An O atom (bonded to 2 In and 2 Zn; 2.94 Å from the defect) at an O vacancy holding one H (charge +1; as H on metal; the missing O was bonded to 2 In and 2 Zn; nearest metals In at 1.8 Å, In at 2.1 Å, Zn at 2.4 Å, Zn at 2.7 Å and Zn at 2.9 Å) in a-In–Ga–Zn–O with cation ratio In:Ga:Zn = 5:1:6 was studied in HSE06 on r²SCAN geometries (remark: such values missed their lab check; a learned potential made the glass; includes a lasting rearrangement of the glass), where its ¹⁷O C_Q equals -2.08 MHz.

Within HSE06-D3(BJ)//r²SCAN+rVV10, the reaction H2(g) → H* + H* (dissociative adsorption) at the two atoms of one dimer (bare As and bare As) on clean InAs(001) β2(2×4) (the dimer is a top one, 2.96 nm² cell) (remark: r2SCAN+rVV10 missed its lab check on barriers) is found to have an activation barrier relative to the adsorbed state of 2.37 eV, an E_TS relative to separated reactants of 2.23 eV, a reverse activation energy of 1.50 eV and an effective energy barrier (largest climb from any state to any later state on the path) of 2.37 eV.

Within r²SCAN on r²SCAN+rVV10 geometries, intact adsorbed NMe3 on amorphous SiO2 with 4.1 F per nm² (coverage 0.69 per nm²) (remark: one small patch, and a learned potential made the glass; the surface is metastable, as it has a lower form) is found to have an adsorbate-induced vacuum level shift relative to the adsorbate-free surface of -1.16 eV.

A foreign Si atom on the (111) crystal face of cubic Al (Fm3̄m) (unreconstructed, with the B step (close-packed, with a triangular microfacet), on the vicinal (332) surface with terraces 13.1 Å wide, one Si per 8.5 Å of step, with Si as an adatom on the terrace, in an fcc hollow) was studied in DFT-PBEsol, where its perpendicular distance d_⊥ above the bulk-terminated terrace equals 1.86 angstrom and its shortest Si-Al interatomic distance equals 2.48 angstrom.

A complex of an yttrium substitutional on lanthanum and an oxygen self-interstitial (Y_La–Oᵢ) in hexagonal La₂O₃ (charge -1, spin 1/2, about Cs symmetry, nucleus: Y with 7 O at 2.17 to 3.03 Å, part of the defect, 2.17 Å from the atom with the most spin) was studied in r²SCAN on HSE06 geometries (remark: this charge is never the stable one; the isotropic part lacks core polarization), where its ⁸⁹Y Fermi contact coupling a_iso equals 1.45 MHz and its A_dip(⁸⁹Y) (A∥ = A_iso + 2A_dip) equals -0.91 MHz.

Within r²SCAN ΔSCF, an added Al atom (bonded to 3 O at 1.82 to 1.88 Å and 2 W at 2.69 to 2.92 Å; 0.6 Å outside the electrode's outer plane that the polarization points towards) at Al on W's site (0.6 Å outside the electrode's outer plane that the polarization points towards) in a stack of orthorhombic Hf0.5Zr0.5O2 between W(001) electrodes with 6.0 more O per nm² (remark: atoms' shifts narrowly missed their lab check; one small model of the interface; the stack has a lower, rebuilt form; the oxide's binding energies are probably too high) is found to have an Al 2p core-electron binding energy (CEBE) from the Fermi level, with one-line calibration to experiment of 73.77 eV.

A complex of an aluminum substitutional on silicon and a hydrogen interstitial defect (Al_Si–Hᵢ) in zincblende SiC (3C polytype, charge 0, Cs symmetry, local vibrational mode: the 2nd highest of 3, a bend or wag of H across its bond to C) was studied in DFT-r2SCAN, where its harmonic vibrational wavenumber equals 1477 cm^-1, its ω_harm (defect H → D) equals 1085 cm^-1 and its ω_harm (one ¹²C → ¹³C, 1.10 Å from defect H) equals 1475 cm^-1.

the gas-phase reaction SiF3(O2CH) → SiF3 + O2CH was studied in a collision-limit estimate on CCSD(T)//PBE0-D3(BJ) (remark: not checked against measurements; a large T1 diagnostic; the program warned about an electronic state), where its common logarithm of an upper bound on the high-pressure-limit rate constant in s⁻¹ at 200 °C equals -40.0, its common logarithm of an upper bound on the high-pressure-limit rate constant in s⁻¹ at 300 °C equals -29.7 and its common logarithm of an upper bound on the high-pressure-limit rate constant in s⁻¹ at 400 °C equals -22.5.